Simulation summary

Ir migration by the vacancy mechanism in NiSi2 (Fm-3m) (on Ni's site, paired with a vacancy of Ni) was studied in DFT (r2SCAN) (remark: not checked against measurements; an upper bound; activation energies built on it missed their lab check), where its migration barrier (in all three dimensions) equals 4.81 eV and its top of the highest hop in which the guest moves (above the lowest guest-vacancy pair) equals 2.94 eV. Interstitial Li (Li<sub>i</sub>) diffusion in wurtzite BeO (path: the lowest for long-range travel within one plane, charge +1) was studied in DFT (r2SCAN) (remark: not checked against measurements), where its migration barrier equals 1.38 eV, its migration volume (positive if pressure raises the barrier) equals 3.7 Å³, its slope of the migration barrier with tensile biaxial strain in the (001) plane equals 47 meV/% and its slope of the migration barrier with tensile strain under uniaxial stress along [100] equals 18 meV/%. Vacancy-mediated Sb diffusion in Mo<sub>2</sub>C (No. 60) (substituting for Mo, with an Mo vacancy partner, cell setting a < c < b) was studied in PBEsol on r2SCAN geometries (remark: not checked against measurements; activation energies built on it missed their lab check), where its migration barrier (along [100]) equals 4.23 eV, its upper bound on the migration barrier (within the (010) plane) equals 4.37 eV, its upper bound on the migration barrier (in all three dimensions) equals 4.39 eV and its top of the highest hop in which the guest moves (above the lowest guest-vacancy pair) equals 4.03 eV. Si migration by the vacancy mechanism in TiSi2 (Cmcm) (self-diffusion, axes a < c < b) was studied in optB86b-vdW on r2SCAN geometries (remark: not checked against measurements; activation energies built on it missed their lab check), where its migration barrier (within the (010) plane) equals 0.71 eV and its upper bound on the migration barrier (in all three dimensions) equals 1.65 eV. Within DFT-PBEsol, diffusion of the pair of substitutional Si and a vacancy on Ni sites along the Σ5 (310)[001] symmetric tilt grain boundary in CsCl-type NiAl (remark: not checked against measurements; a path might leave an antisite behind; a lower path may exist) is found to have a migration barrier (along [1-30]) of 3.42 eV. Within PBEsol on r2SCAN geometries, vacancy-mediated Os diffusion in Ta<sub>2</sub>AlC (No. 194) (substitutional on the Al site, paired with V_Al) (remark: not checked against measurements; a lower resting form in this method isn't counted; activation energies built on it missed their lab check) is found to have a migration barrier (within the (001) plane) of 1.10 eV and a top of the highest hop in which the guest moves (above the lowest guest-vacancy pair) of 1.10 eV. Within DFT-PBEsol, interstitial Co (Co<sub>i</sub>) diffusion in polar orthorhombic HfO<sub>2</sub> (No. 29) (path: the lowest for long-range travel along one line, charge 0) (remark: not checked against measurements) is found to have a migration barrier of 1.57 eV and a migration volume (positive if pressure raises the barrier) of 4.3 Å³. Within optB86b-vdW on r2SCAN geometries, La migration by the vacancy mechanism in Ta2C (P-3m1) (on Ta's site, paired with a vacancy of Ta) (remark: not checked against measurements; activation energies built on it missed their lab check) is found to have a migration barrier (within the (001) plane) of 4.75 eV, a upper bound on the migration barrier (in all three dimensions) of 6.88 eV and a top of the highest hop in which the guest moves (above the lowest guest-vacancy pair) of 4.75 eV.